Calculated properties

[PBE+D3] alpha-SnO in P4/nmm: DOS within ~0.4 eV of E_F = 0.030 states/eV per atom
[GGA-PBEsol] hexagonal TaN in P63/mmc, P-for-N substitution, 1/18 substitution: DOS within ~0.4 eV of E_F = 0.183 states/eV per atom